Calculated properties

## triclinic InPS₃Se (P1, no. 1), +3% [001] uniaxial strain, lateral dimensions fixed
r²SCAN results
static dielectric constant: 8.6

## zinc-blende aluminium phosphide
r²SCAN results
static dielectric constant: 9.5
measured: static permittivity = 9.8 (300 K)

## Ba2CdWO6 (I4/m)
PBEsol results
static dielectric constant: 29.2

## ZrGe2O6 (Cm)
r²SCAN results
static dielectric constant: 42.9

## monoclinic Mg₆S₅ (C2/m, no. 12)
PBEsol results
static dielectric constant: 27.3

## alpha-yttrium sulfide fluoride
PBEsol results
remark: doubtful
static dielectric constant: 15.8

## vacancy-ordered double perovskite cesium hafnium bromide
r²SCAN results
static dielectric constant: 6.4

## trigonal rubidium hexachlorozirconate (Rb₂ZrCl₆) (P-3m1, no. 164)
r²SCAN results
static dielectric constant: 8.5

## tetragonal RbLi₂H₃ (I4/mmm, no. 139)
r²SCAN results
static dielectric constant: 9.4

## rhombohedral Rb₃NbSeTe₃ (R3m, no. 160), (0001)-plane biaxial strain: -1.2%
r²SCAN results
static dielectric constant: 8.3

## CsKSe (P42/mmc)
PBEsol results
static dielectric constant: 8.0

## tetragonal Li₂HgBr₄ (I-42m, no. 121), pressure: 1.5 GPa
PBEsol results
static dielectric constant: 6.8

## SrPH (R3m)
PBEsol results
static dielectric constant: 13.3

## RbCaH2F (P4/mmm)
N12 results
static dielectric constant: 12.5

## monoclinic Li₂CuGaF₆ (C2/m, no. 12)
PBEsol+D3(BJ) results
static dielectric constant: 11.0

## triclinic SnHfSiGeO₇ (P1, no. 1), -3.6% [001] uniaxial strain, lateral dimensions fixed
PBEsol results
static dielectric constant: 18.6

## MgZn2SSeTe (P1)
r²SCAN results
static dielectric constant: 8.9

## triclinic Ba₃As₂P₄N₈O₆ (P-1, no. 2), -1.2% strain applied along the [001] axis
PBEsol results
static dielectric constant: 12.7

## tetragonal Na₂CdSnSe₄ (I-4, no. 82)
r²SCAN results
static dielectric constant: 7.9

## K2PtSe2 (Immm), +2.25% shear strain between [100] and [010]
r²SCAN results
static dielectric constant: 9.1

## orthorhombic AlHI (Immm, no. 71)
r²SCAN results
remark: doubtful: it relaxed to a cell whose proportions differ from the given one's by over 8%
static dielectric constant: 41.2

## rhombohedral MgSnBr₆ (R-3, no. 148), (0001)-plane biaxial strain: +1.5%
r²SCAN results
static dielectric constant: 11.6

## tetragonal RbMgSb (P4/nmm, no. 129), pressure: 0.5 GPa
PBEsol results
remark: doubtful
static dielectric constant: 12.0

## cubic gallium vanadate (GaVO₄) (F-43m, no. 216)
r2SCAN+D3(BJ) results
static dielectric constant: 4.7